Task: estimate the transition-state theory on optB88-vdW//r2SCAN+rVV10 result for tricarbonyl(trimethylenemethane)ruthenium adsorbed on a full inhibitor layer of trimethoxy(propyl)silane (bound by Si(nPr)(OMe)3 → SiC6H15O3* + ½ H2; 1.9 per nm²), less one molecule per cell, on clean ruthenium (0001) surface (1.57 nm² supercell, gas pressure 10 Pa) (remark: not checked against measurements; with estimated vibrations).
Answer: log10 of the equilibrium fractional coverage by the intact molecule at 250 °C, ignoring reactions -5.0

Task: estimate the transition-state theory on r2SCAN+rVV10 result for (2,4-dimethylpentadienyl)(ethylcyclopentadienyl)ruthenium adsorbed on a full inhibitor layer of acetylacetone (enol) (bound by Hacac + NH2* → C5H7O2* + NH3; 3.4 per nm²), less one molecule per cell, on a-Si$_3$N$_4$ slab terminated by NH$_2$ (4.3 nm⁻²) and NH (4.3 nm⁻²) (1.16 nm² supercell, gas pressure 10 Pa) (remark: not checked against measurements; crowded by its periodic images; one patch of a glass that a learned potential made; the slab has a lower form; with estimated vibrations).
Answer: log10 of the equilibrium fractional coverage by the intact molecule at 250 °C, ignoring reactions -7.0

Task: estimate the transition-state theory on r2SCAN+rVV10 result for SiCl4 adsorbed on dimerized Si(100)-(2×1) surface saturated with one Cl atom per dimer atom (1.18 nm² supercell, gas pressure 10 Pa) (remark: not checked against measurements).
Answer: log10 of the equilibrium fractional coverage by the intact molecule at 250 °C, ignoring reactions -9.8

Task: estimate the transition-state theory on rev-vdW-DF2//r2SCAN+rVV10 result for MoOCl4 adsorbed on a full inhibitor layer of butanal (bound by butanal → C4H7O* + ½ H2; 4.0 per nm²), less one molecule per cell, on bare W(110) (1.48 nm² cell, gas at 10 Pa) (remark: not checked against measurements; with estimated vibrations).
Answer: log10 of the equilibrium fractional coverage by the intact molecule at 400 °C, ignoring reactions 0.0

Task: estimate the transition-state theory on r2SCAN+rVV10 result for tris(dimethylamino)(methyl)silane adsorbed on clean TiN(100) (1.16 nm² supercell, gas pressure 10 Pa) (remark: not checked against measurements).
Answer: log10 of the equilibrium fractional coverage by the intact molecule at 250 °C, ignoring reactions -5.5

Task: estimate the transition-state theory on HSE06-D3(BJ)//r2SCAN+rVV10 result for MoO2Cl2 adsorbed on a full inhibitor layer of benzenethiol (bound by PhSH + OH* → C6H5S* + H2O; 2.7 per nm²), less one molecule per cell, on amorphous Al$_2$O$_3$ surface with an OH density of 7.2 nm⁻² (1.11 nm² supercell, gas pressure 10 Pa) (remark: not checked against measurements; one patch of a glass that a learned potential made; the slab has a lower form; with estimated vibrations).
Answer: log10 of the equilibrium fractional coverage by the intact molecule at 400 °C, ignoring reactions -3.6

Task: estimate the transition-state theory on r2SCAN+rVV10 result for MoO2Cl2 adsorbed on a full inhibitor layer of benzenethiol (bound by PhSH → C6H5* + S* + ½ H2; 2.0 per nm²) on clean molybdenum (110) surface (1.54 nm² supercell, gas pressure 10 Pa) (remark: not checked against measurements; with estimated vibrations).
Answer: log10 of the equilibrium fractional coverage by the intact molecule at 400 °C, ignoring reactions 0.0

Q: What does transition-state theory on r2SCAN+rVV10 give for (ethylcyclopentadienyl)(pyrrolyl)ruthenium adsorbed on amorphous HfO$_2$ surface with an OH density of 6.7 nm⁻² (1.19 nm² supercell, gas pressure 10 Pa) (remark: not checked against measurements; one patch of a glass that a learned potential made)?
A: The log10 of the equilibrium fractional coverage by the intact molecule at 250 °C, ignoring reactions is 0.0.

Q: What does transition-state theory on r2SCAN+rVV10 give for bis(cyclopentadienyl)dimethylhafnium adsorbed on amorphous SiO$_2$ surface with an OH density of 4.1 nm⁻² (1.45 nm² supercell, gas pressure 10 Pa) (remark: not checked against measurements; one patch of a glass that a learned potential made; the slab has a lower form)?
A: The log10 of the equilibrium fractional coverage by the intact molecule at 250 °C, ignoring reactions is -3.7.

Q: What does transition-state theory on r2SCAN+rVV10 give for trimethoxy(propyl)silane adsorbed on amorphous Ta2O5 with 4.7 OH per nm² (1.27 nm² cell, gas at 10 Pa) (remark: not checked against measurements; one patch of a glass that a learned potential made; the slab has a lower form)?
A: The log10 of the equilibrium fractional coverage by the intact molecule at 250 °C, ignoring reactions is -2.8.

Task: estimate the transition-state theory on rev-vdW-DF2//r2SCAN+rVV10 result for RuO4 adsorbed on a full inhibitor layer of 1-hexyne (bound by BuCCH → C6H9* + ½ H2; 6.1 per nm²) on clean copper (111) surface (1.48 nm² supercell, gas pressure 10 Pa) (remark: not checked against measurements; each molecule is taken to wait as the bound ion; it binds more strongly between the inhibitors; the adsorbed precursor is ionized, so this holds only at about one per cell; with estimated vibrations).
Answer: log10 of the equilibrium fractional coverage by the intact molecule at 250 °C, ignoring reactions -3.2

Task: estimate the transition-state theory on optB88-vdW//r2SCAN+rVV10 result for bis(ethylbenzene)molybdenum adsorbed on AlN(0001) with θ(NH$_2$) = 0.75 and θ(NH$_3$) = 0.25 per top-layer Al atom (1.00 nm² supercell, gas pressure 10 Pa) (remark: not checked against measurements; a structure isn't fully relaxed; the polar slab has an unscreened field).
Answer: log10 of the equilibrium fractional coverage by the intact molecule at 250 °C, ignoring reactions -3.7

Q: What does transition-state theory on optB88-vdW//r2SCAN+rVV10 give for tricarbonyl(trimethylenemethane)ruthenium adsorbed on a full inhibitor layer of bis(dimethylamino)dimethylsilane (bound by SiMe2(NMe2)2 + H* → SiC4H12N* + C2H7N; 1.4 per nm²), less one molecule per cell, on Cu$_2$O(100) with 5.6 bridging OH/nm² (model of native copper oxide) (1.43 nm² supercell, gas pressure 10 Pa) (remark: not checked against measurements; with estimated vibrations)?
A: The log10 of the equilibrium fractional coverage by the intact molecule at 250 °C, ignoring reactions is -6.6.

Task: estimate the transition-state theory on rev-vdW-DF2//r2SCAN+rVV10 result for butylphosphonic acid adsorbed on bare Co(0001) (1.47 nm² cell, gas at 10 Pa) (remark: this method missed its lab check on desorption).
Answer: log10 of the equilibrium fractional coverage by the intact molecule at 250 °C, ignoring reactions -3.3